Calculated properties

At the r2SCAN+rVV10 level, Pa2Os(321) (I4/mcm, no. 140) shows a specific surface energy of 1.99 J/m^2.
At the r2SCAN level, Hf4MoIr3(001) (I4/mmm, no. 139) shows a specific surface energy of 2.18 J/m^2.
At the r2SCAN+rVV10, from the optical spectrum level, Ti5Te4 (I4/m) shows a plasma frequency ωp of the free electrons of 1.27 eV.
According to Boltzmann equation in r2SCAN, with Zn's mass set to 38, ZnAl2O4 spinel (Fd-3m, no. 227) (temperature: 300, mass of: Zn, mass: 38.0) has a κl,avg (300 K, BTE, r2SCAN, mass of one element modified) of 34.58 W/m·K, a largest eigenvalue of κ_lat (r2SCAN, phonon BTE, T = 300 K, one element's mass altered) of 34.58 W/m·K, a r2SCAN BTE phonon thermal conductivity κph in the direction of poorest heat conduction at 300 K, with one element assigned a different mass of 34.58 W/m·K, a ratio of maximum to minimum directional lattice thermal conductivity at 300 K from the Boltzmann transport equation with r2SCAN and an altered atomic mass for one element of 1.00, an orientationally averaged lattice thermal conductivity κl at 300 K with monoisotopic elements and mass substitution on one species (Peierls–Boltzmann equation, r2SCAN) of 35.25 W/m·K and a r²SCAN BTE mode-averaged phonon linewidth normalized by frequency at 300 K with mass substitution on one element of 0.80 %.
According to r2SCAN, the (110) surface plane of eulytine (Bi4Si3O12) has a specific surface energy of 0.85 J/m^2.
According to r2SCAN, Ba7Ti2Nb4O21 (R-3m, no. 166) has a bulk modulus B0 of 125 GPa.
At the r2SCANh level, BaSrZr2O6 (P4/mmm, no. 123) shows a calculated energy band gap of 4.66 eV.
At the Boltzmann equation in r2SCAN, with K's mass set to 137.3 level, K2PbIn2O6 (C2/m, no. 12) (temperature: 300, mass of: K, mass: 137.3) shows a share of κ_lat due to interband phonon tunnelling at 300 K (r2SCAN, Boltzmann equation, mass substitution on one element) of 7.17 %, a four-phonon scattering fraction for heat-carrying modes at 300 K from the Boltzmann transport equation with r2SCAN and an altered atomic mass for one element of 8.8 %, a phonon mean free path at 50% cumulative lattice thermal conductivity at 300 K (BTE, r2SCAN, one element's mass changed) of 9.9 nm, a lattice thermal conductivity along the a axis at 300 K from the Boltzmann transport equation in r2SCAN with the atomic mass of one element changed of 4.50 W/m·K, a b-direction κph at 300 K from the Peierls–Boltzmann equation at the r²SCAN level, with one element assigned a different atomic mass of 4.57 W/m·K and a lattice thermal conductivity along the c axis at 300 K (BTE, r2SCAN, one element's mass modified) of 2.25 W/m·K.
At the AMSET without the carriers' screening of phonons (r2SCAN's bands fitted to HSE06's, with spin-orbit coupling) level, CsLaZnTe3 (Cmcm, no. 63) shows an AMSET-calculated hole mobility μh at 600 K of 5 cm²/(V s), a (S²σ)_max for hole doping (AMSET, T = 600 K) of 2.8 μW/(cm K²), a Seebeck coefficient calculated with AMSET at 600 K and a hole concentration of 10¹⁹ cm⁻³ of 379 μV K⁻¹, a peak p-type ZT at 600 K with an assumed lattice thermal conductivity of 0.15, a hole mobility μh at 600 K along the second-highest-mobility axis (AMSET) of 2 cm²/(V s) and a 1/τ_POP (holes, pure crystal, 600 K) of 398.9 per ps.
At the r2SCAN level, HfTeO5(10-2) (C2/c, no. 15) shows a specific surface energy of 1.08 J/m^2.
According to r2SCANh, Ti3Sn2O10 (Cmm2, no. 35) has a calculated energy band gap of 3.14 eV.
At the r2SCAN, from the Fermi surface level, Au3Cd (Pm-3m) shows a ⟨ωp⟩ of 8.56 eV.
According to r2SCAN+rVV10, antiperovskite Mg3AsN (Pm-3m, no. 221) has a G of 82 GPa and an elastic modulus of 192 GPa.
According to strained cells' stresses (r2SCAN), chalcopyrite ZnSnP2 (I-42d, no. 122) has a longitudinal elastic constant supplied to AMSET of 132 GPa.
At the r2SCAN level, PbVO3 (P4mm) shows a crystal density of 7.44 g/cm³, an E_compound − E_competing phases of 25 meV atom⁻¹ and a cohesive energy of 5.33 eV atom⁻¹.
At the perturbation theory (r2SCAN) level, ZnBeTe2 (I-42d, no. 122) (temperature: 600, bands: hse06, carriers: electrons, doping: 19) shows an ε∞ used in AMSET of 7.4.